Simulation summary

* RbKCu₂Se₄ (space group P4/m): DFT (r2SCAN) E_f -0.7 eV atom⁻¹
* La₄N₃F₃ (space group Pmma): DFT (r2SCAN) E_f -2.6 eV atom⁻¹
* CrB-type YGe: DFT (r2SCAN) E_f -1.0 eV atom⁻¹
* TlCu₂Br₃ (space group Cmcm): r2SCAN+rVV10 E_f -0.5 eV atom⁻¹
* Co3FeO4(OH)4 (space group Cm): DFT (r2SCAN) E_f -1.3 eV atom⁻¹
* Sr₅SnBr₆ (space group C2/m): r2SCAN+rVV10 E_f -2.0 eV atom⁻¹
* RbGeBr₃ (space group I4/mcm): r2SCAN+rVV10 E_f -1.2 eV atom⁻¹
* Rh₂CdIn (space group Fm3̄m): DFT (r2SCAN) E_f -0.4 eV atom⁻¹